Computed values

NbPtS4 (space group P2/m)
functional: HSE06+D3(BJ)
remark: doubtful: the cell and its end members may not have kept one structure
excess enthalpy over a mechanical mixture of P-3m1 PtS2 and P-3m1 NbS2: 173.7 meV per atom